Crystal & Space group & Case & Method & d_min(Pb–S), q = 0 [Å] & Magnitude of the Pb displacement from its lattice site for defect charge 0 [Å] \\
\hline
Ge4SeS3 & P-1 & Pb on Ge's site, an ordered alloy, on the 2i site with 3 S neighbours at a mean 2.44 Å & HSE06 & 2.74 & 0.24 \\